Simulation summary

| Compound | Space group | Case | Method | Remark | Result |
|---|---|---|---|---|---|
| AlB2-type MgB2 | - | (10-11) surface plane, t_film = 6.3 Å | r²SCAN | - | workfunction 3.7 eV |
| Hg4TeSO8 | P2, No. 3 | sheet, 2 layers thick | rev-vdW-DF2 | doubtful | electron affinity χ 6.7 eV |
| MgAgCl3 | P21/m, No. 11 | (001) surface plane, t_film = 17.7 Å | GGA-PBEsol | - | mean distance to the closest neighbouring atom 2.459 angstrom; separation of the film's two opposite outermost atomic planes 14.53 angstrom; minimum atomic pair distance r_min 2.427 angstrom |
| ordered Hg0.5Zn0.5S | - | (100) film, with a thickness of about 10 Å, orientation given in the ordered crystal's own axes | GGA-PBEsol | - | electron affinity χ 4.5 eV |
| Pt3In8Ga | Pm-3m, No. 221 | (111) surface plane, t_film = 7.4 Å | rev-vdW-DF2 | - | workfunction 4.3 eV |
| ordered CdS0.2Se0.6Te0.2 | R3m, No. 160 | - | PET-MAD-S 1.6 (machine-learned potential) | without LO-TO splitting | highest optical phonon frequency at Γ 271 cm⁻¹ |
| MoFe4 | I4/m | - | PBEsol+DMFT | - | largest long-lived d-shell local moment in the paramagnetic state 1.547 Bohr magnetons; maximum instantaneous local moment of a d shell 2.225 Bohr magnetons |
| LaPdGe2Si | I4mm, No. 107 | (100) surface plane, t_film = 11.1 Å | r²SCAN | - | workfunction 3.9 eV |